We ran r2SCAN on Cu8Ni4Fe3AlS16 (I-42m) and found that its B_0 is 86 GPa.